First-principles data

We ran optB86b-vdW on the neutral Cd self-interstitial in Cd2MgSe3 (Cm) (24 atoms per supercell, pure elements as reference) (remark: doubtful: it includes the strain energy of another functional's geometry) and found that its formation enthalpy is 2.41 eV.